an Y adatom on Fe(100) was studied in RPBE, where its shortest interatomic distance to Fe at the equilibrium adsorption site (lowest in energy) equals 2.76 Å, its vertical distance above the outermost atom of the clean surface, at the minimum-energy site equals 1.77 Å, its QTAIM (Bader) charge at the minimum-energy site equals 1.02 e and its Hirshfeld spin moment (absolute value) of the adsorbed atom at its global-minimum adsorption site equals 0.62 Bohr magnetons. Sc on Hf's site next to Sc on Hf's site in monoclinic HfO2 (P21/c) (charge -1, spin 1/2, about C1 symmetry, nucleus: Sc with 7 O at 2.06 to 2.33 Å, part of the defect, 2.17 Å from the atom with the most spin) was studied in r²SCAN on HSE06 geometries (remark: this charge is never the stable one), where its net spin within the atom's Voronoi cell equals -0.011 electrons. Within DD-PBE0 + transition-state theory with r²SCAN prefactors, H at an interstitial site in amorphous In-Ga-Zn oxide (In:Ga:Zn = 4:1:1 at. ratio) (model 6 (174 atoms/cell)) (remark: a learned potential made the glass; the activation energy is too high, to judge by measurements) is found to have a log10 diffusion coefficient (cm²/s) of the defect with charge +1 at T = 100 °C of -21.7, a log10 diffusion coefficient (cm²/s) of the defect with charge +1 at T = 200 °C of -17.0, a log10 diffusion coefficient (cm²/s) of the defect with charge +1 at T = 300 °C of -13.9 and a log10 diffusion coefficient (cm²/s) of the defect with charge +1 at T = 400 °C of -11.8. Within r²SCAN+rVV10, Co_5/TiO2(110) (rutile, clean surface) (energetically preferred flat adsorption geometry) (remark: depends on the slab's thickness) is found to have a shortest Co-Co distance in the cluster of 2.28 Å, a nearest-neighbour distance to surface O of 1.95 Å, a net atomic charge summed over the cluster, Bader method of 1.70 e, a total Hirshfeld spin moment of the cluster of 10.3 Bohr magnetons and a cluster adhesion energy referenced to the unrelaxed gas-phase cluster in its supported shape (positive means bound) of 7.23 eV. Within r²SCAN+rVV10, a C atom (bonded to H, N and C; one of 2 alike) of intact adsorbed pyridine on bare In0.5Ga0.5As(110) (coverage 0.69 per nm²) (remark: the alloy is an ordered stand-in) is found to have a bonded C–H distance of 1.08 Å, a bonded C–N distance of 1.34 Å, a d(C–C) of 1.38 Å and a vertical distance above the highest heavy atom of the adsorbate-free surface of 1.9 Å. Within harmonic transition-state theory on r²SCAN+rVV10//rev-vdW-DF2, the reaction Hf(N(CH3)2)3N* + H* → Hf(N(CH3)2)2N* + HN(CH3)2* on Hf/N-terminated HfN(100) (remark: the same calculation in rev-vdW-DF2 missed its lab check on barriers; a much lower path may exist) is found to have a log10(kf/s⁻¹) at 200 °C, per site at unit coverages of -13.7, a log10(kf/s⁻¹) at 300 °C, per site at unit coverages of -9.0, a log10(kf/s⁻¹) at 400 °C, per site at unit coverages of -5.8 and a log10 of the reverse rate constant in s⁻¹ at 300 °C, per site at unit coverages of 1.2. the second transition state in the aqueous cleavage of the Si-H bond of SiH-H on an edge of a ten-atom cage cut from silicon and capped with H, as on a (100) face (a cluster model of silicon) by HF2⁻ (3 further explicit waters, etchant at 1 mol/L, associative path; at this point: Si-H breaks and H transfer) was studied in B3LYP-D4/C-PCM, where its magnitude of the imaginary frequency ν‡ equals 373 1/cm. the Se_N substitutional at an N dangling-bond site with two Si and one Ga neighbour, near a Si3N4/polar-face Al0.25Ga0.75N interface (1.3 Å inside a-Si3N4, from interface 1, the metal face (0001) of Al0.25Ga0.75N against Si3N4) was studied in HSE06 hybrid DFT (remark: one site in one model; this method missed its lab check), where its A_iso(77Se) of the atom with the highest spin population, q = +1 equals 858.6 MHz. an interstitial H defect in the near-interface region of an Al2O3/4H-SiC(0001) stack (2.5 Å into the 4H-SiC from interface 2, the C face, (000-1), of 4H-SiC against Al2O3, bonded to 1 C + 1 Si at charge +1, bonded to 1 C at charge -1) was studied in TASK (remark: one site in one model; a metastable level in HSE06; the same calculation in HSE06 missed its lab check), where its defect level (+1/0) above EV of 4H-SiC equals 1.74 eV and its defect level (0/-1) above EV of 4H-SiC equals 1.66 eV. Within DFT-LDA, orthorhombic Pca2_1 ZrO2 with La and Sc on 3.12% and 3.12% of the cation sites and compensating V_O on 1.56% of the O sites (zero external stress, single Zr30LaScO63 SQS cell, lowest-lying free (unconstrained) switching path found, 32-f.u. cell) (remark: not checked against measurements) is found to have a ferroelectric switching barrier of 24.7 meV per formula unit. Within r²SCAN ΔSCF, an O atom (neighbours In at 2.04 Å (which has 4 O), In at 2.10 Å (5 O), In at 2.10 Å (6 O); 2.86 Å from the defect) at an O vacancy holding one H (charge +1; as H on metal; the missing O was bonded to 4 In; nearest metals In at 2.0 Å, In at 2.3 Å, In at 2.4 Å, In at 2.8 Å and In at 4.0 Å) in amorphous In2O3 (remark: not checked against measurements; a learned potential made the glass; without the cell's charged background, about 0.2 eV higher per unit of positive charge) is found to have a core-electron binding energy shift ΔCEBE of O 1s from the O mean in the defect-free film of -0.04 eV. adsorbed CHOH on the iridium (111) surface already bearing 1.9 methylcyclopentadienyl groups per square nanometer (1.61 nm² surface supercell) was studied in r²SCAN+rVV10//rev-vdW-DF2 (remark: the same calculation in rev-vdW-DF2 missed its lab check on clean surfaces), where its formation energy relative to CH4(g), H2O(g) and H2(g) equals 1.16 eV. Within PBEsol ΔSCF on r²SCAN+rVV10 geometries, a surface Ta atom (bonded to 10 Ta, and to 2 O of the adsorbate; 0.1 Å above the adsorbate-free surface's top heavy atom; one of 2 alike) beside reacted O3 (split into 3 × O (on Ta)) on clean (110) surface of tantalum (θ = 0.81 nm⁻²) (remark: other products may be lower) is found to have an EB(Ta 4f7/2) (EF = 0, calibrated to one experimental line) of 22.50 eV and a Ta 4f7/2 relative binding energy (substrate line set to zero) of 0.93 eV. N at the O site near the GaN(0001) interface with Al2O3 on top (depth 0.8 Å in the amorphous Al2O3 from interface 1 (Ga-polar (0001) GaN/a-Al2O3), site with 2 Al and 1 Ga neighbours) was studied in HSE06 hybrid DFT (remark: one site in one model; this method missed its lab check), where its Et − Ev (+1/0), GaN equals 1.01 eV, its distance below the GaN CBM of the Fermi level at which charge states +1 and 0 have equal formation energy equals 2.20 eV, its ε(+1/0) − E_VBM, a-Al2O3 equals 1.52 eV, its thermodynamic transition level (+1/0), energy below the conduction band minimum of amorphous Al2O3 equals 3.92 eV, its Et − Ev (0/-1), GaN equals 1.30 eV and its distance below the GaN CBM of the Fermi level at which charge states 0 and -1 have equal formation energy equals 1.91 eV. The reaction BCl2* → BCl* + Cl* (decomposition of an adsorbed fragment; the group's Cl moves to a surface Si atom that is two bonds from its site, and its B atom bonds to a surface Ge atom that is two bonds from its site) at the two atoms of one dimer (Si-BCl2 and Si-Cl) on otherwise uncovered Si0.5Ge0.5(001)-2×1, commensurate with the silicon lattice at −2.0% strain (surface cell area 2.36 nm²) was studied in rev-vdW-DF2//r²SCAN+rVV10 (remark: r2SCAN+rVV10 missed its lab check on barriers; a state with two lone dangling bonds may have a lower, spin-polarized form; may be too high, as neighbouring dimers tilt alike at a saddle; one random arrangement of the alloy; the saddle covers only part of the step), where its ΔE‡ equals 0.69 eV and its energy barrier of the reverse step equals 0.17 eV. Within r2SCAN meta-GGA, heavily doped InGaZnO4 (R3m) in which 1.4×10²¹ scandium atoms per cm³ replace 11.1% of the zinc atoms (host crystal with unmixed Ga and Zn layers at its undoped r2SCAN lattice constants, regularly spaced neutral dopants, without spin-orbit effects) (remark: not checked against measurements) is found to have an rms electron–defect scattering matrix element of the dopant multiplied by supercell volume Ω, for q = 0.73 Å⁻¹ at 1.51 eV from the conduction band edge of 16 eV Å³. Within r2SCAN meta-GGA, a Zn atom (neighbours O at 1.93, 1.96 and 1.98 Å; H at 1.76 Å; nearest metal Ga at 2.97 Å; 1.76 Å from the defect) at an O vacancy holding one H (charge 0; as H on metal; the missing O was bonded to 2 Ga and 1 Zn; nearest metals Ga at 1.8 Å, Ga at 1.8 Å, Zn at 1.9 Å, Zn at 3.3 Å and Zn at 3.4 Å) in a-Ga-Zn-O (cation ratio Ga:Zn = 1:5) (remark: not checked against measurements; a learned potential made the glass; it may ionize in a larger cell; the isotropic part lacks core polarization; this form is never the stable one in HSE06) is found to have an isotropic part of the ⁶⁷Zn hyperfine interaction of -8.3 MHz, a principal ⁶⁷Zn hyperfine coupling constant of smallest magnitude of -5.6 MHz, a zinc-67 principal hyperfine parameter A of intermediate magnitude of -8.5 MHz and a ⁶⁷Zn HFC tensor principal value of greatest magnitude of -10.8 MHz. The band of the bend of OH bonded to Hf and Si (one mode per cell) at the reacting site after the step O-HfCl3* + MeOH → O-HfCl2(OMe)* + HCl (earlier: HfCl4 binds at O-H and loses Cl as HCl) on hydroxylated (101) face of α-cristobalite SiO2 with 4.9 OH nm⁻² present as single silanols (1.6 nm² supercell) was studied in rev-vdW-DF2 (remark: such values missed their lab check in r2SCAN+rVV10; the product may have lower forms), where its harmonic frequency equals 1037 1/cm. the aqueous equilibrium [Ce(H2O)8]³⁺ + C6H15NO3 ⇌ [Ce(C6H15NO3)(H2O)5]³⁺ + 3 H2O (ligand, in any protonation state: triethanolamine) was studied in ωB97M-V/C-PCM//B3LYP-D4 with no outer waters (remark: the same calculation in ωB97M-V/SMD missed its lab check), where its log10 K_assoc at T = 25 °C equals 9.7. A loss peak (mostly the O-H stretch of OH bonded to Ga and In) in the infrared difference spectrum (after less before, reacting groups only, field normal to the surface, 20 cm-1 line width) of the step O-H* + Si(OEt)4 → O-Si(OEt)3* + EtOH on amorphous InGaZnO4 surface with 6.9 OH groups per nm² (1.2 nm² supercell) was studied in r²SCAN+rVV10 (remark: such values missed their lab check in r2SCAN+rVV10; one small patch, and a learned potential made the glass; the product may have lower forms), where its harmonic frequency equals 3772 1/cm. One CH4 molecule in a-GeS2 (at one cell's bottleneck, in a ring of 12 Ge and 12 S atoms, centred 2.61 Å from the nearest atom of the undisturbed glass, closest contact H to S 2.55 Å, at the transition state) was studied in r²SCAN+rVV10 (remark: a learned potential made the glass), where its highest harmonic frequency from the guest-only partial Hessian equals 3190 1/cm, its ω_harm of the guest (2nd highest mode, fixed host) equals 3140 1/cm, its 3rd highest harmonic vibrational wavenumber of the guest in the rigid glass equals 3120 1/cm, its 4th highest harmonic vibrational wavenumber of the guest in the rigid glass equals 3000 1/cm, its 5th highest harmonic vibrational wavenumber of the guest in the rigid glass equals 1530 1/cm and its 6th highest harmonic vibrational wavenumber of the guest in the rigid glass equals 1530 1/cm. The band of the O-H stretch of hydrogen-bonded OH bonded to two Al (the lower in wavenumber of 2 such; one mode per cell) at the reacting site after the step O-SiMe3* + ZnEt2 → O-ZnEt* + SiMe3Et (earlier: SiMe3(NMe2) binds at O-H and loses NMe2 as HNMe2) on hydroxylated α-Al2O3(0001) surface with 15.3 bridging OH groups per nm² (1.4 nm² supercell) was studied in DFT (PBEsol) (remark: not checked against measurements; another conformer than in r2SCAN+rVV10; the product may have lower forms), where its infrared band strength per cell for out-of-plane polarisation equals 2.5 km/mol. An O atom (neighbours Ga at 1.86 Å (which has 4 O), Ga at 1.90 Å (4 O), Ga at 2.03 Å (5 O); 2.52 Å from the defect) at an O vacancy (charge +2; the missing O was bonded to 1 In and 2 Ga; nearest metals Ga at 2.6 Å, In at 2.6 Å, Ga at 2.8 Å, Ga at 3.0 Å and Ga at 3.2 Å) in amorphous indium gallium zinc oxide with an atomic ratio of In:Ga:Zn = 1:4:1 was studied in r2SCAN meta-GGA (remark: not checked against measurements; a learned potential made the glass; without the cell's charged background, about 0.2 eV higher per unit of positive charge; with the core hole its sign may differ), where its initial-state oxygen 1s core-electron binding energy minus its mean value in the film without defects equals 0.47 eV and its O 1s binding energy shift in the initial-state approximation, relative to the same atom without the defect equals 1.29 eV. Within finite-field PBEsol, those unreacted O-H bonds that were held in place (2 per cell) around the step O-H* + Hf(NEtMe)4 → O-Hf(NEtMe)3* + HNEtMe on Si(100)-(2×1) with 0.5 ML OH and 0.5 ML H (one of each on every dimer, OH all on one side of the row) (1.2 nm² supercell) (remark: not checked against measurements; each bond is taken as a local mode) is found to have a total IR int. of their str. modes (before step, out-of-plane E-field) of 34 km/mol.